Rh6Th2H (Fm-3m) / r2SCAN meta-GGA / net magnetic moment μ: 0.00 μB per atom
double perovskite MoErSr2O6 / r2SCAN meta-GGA (remark: 4f moments left out; the magnetic order is undecided) / net magnetic moment μ: 0.10 μB per atom
SrMo3Te3 (P63/m) / r2SCAN+rVV10 / net magnetic moment μ: 0.00 μB per atom
IrBi24Te23Se24 (Cm) / r2SCAN+rVV10 / net magnetic moment μ: 0.00 μB per atom